Simulation summary

crystal	symmetry	case	functional	result
trigonal Zr₂Ge	#157	neutral Ge vacancy (VGe) (site 1 of 2), supercell size: 27 atoms, chemical potential limit: Ge-rich	PBEsol	formation energy 3.4 eV
Ag2CdGeTe4	Fmm2	-	HSE06	calculated band gap 0.5 eV
CuCoRu	-	(101̄0)-cut slab, ca. 9 Å thick	HISS	calculated band gap 0.0 eV
cubic potassium hexaboride (KB₆)	#221	S on the B site (SB), 1/24 substitution	PBEsol	substitution energy -1.4 eV
HgC4N2H4Br2	C2/m	(100) surface, 11.9 Å film	LDA	ionization potential 6.0 eV
BiTl₅Te₄	-	(110)-cut slab, approximately 9 Å thick, indexed in the ordered unit cell, with In on the outermost Tl sites	HSE06	ionization potential 4.6 eV
LaRu2GeP	I4mm	(100) surface, 4.1 Å film	PBEsol+DMFT	calculated band gap 0.0 eV
(010) monoclinic Cd₃S₂Se surface	#9	slab thickness = 7.3 Å	PET-MAD-S 1.6 (machine-learned potential)	surface energy 0.4 J/m²
(110) tetragonal AgZrHfMg surface	#99	slab thickness = 6.7 Å	mTASK	work function 3.1 eV
monoclinic Al₂Sc₃YN₆	#10	neutral Y antisite on the Sc site (YSc) (site 2 of 2), calculated in a cell of 24 atoms	HSE06	calculated widest gap near the Fermi level 1.306 eV; calculated gap between filled and empty levels 1.306 eV
cubic In₃YN₄	#221	C on the N site (CN) (next to 6 In), C doping level: 12.5%	PBEsol	density of states within about 0.4 eV of the Fermi level 0.346 states/eV per atom
SnCu₂Cl₆	-	neutral Cu vacancy (VCu) in a sheet, calculated in a cell of 36 atoms	HSE12s	calculated widest gap near the Fermi level 1.261 eV; calculated gap between filled and empty levels 0.804 eV; net spin moment of the cell 1 μB; largest spin moment on one atom 0.801 μB